DFT results

PBEsol+DMFT run on L12 CrPd₃, +6.75% shear deformation between [110] and [001] (remark: not the ground state) finished: largest paramagnetic-state d-shell local moment at long times = 4.285 μ_B, highest instantaneous on-site magnetic moment of the d electrons = 4.380 μ_B
PBEsol+DMFT run on Pd₇Ir [Fm-3m, no. 225] finished: largest paramagnetic-state d-shell local moment at long times = 0.070 μ_B, highest instantaneous on-site magnetic moment of the d electrons = 0.723 μ_B, quasiparticle mass enhancement = 1.099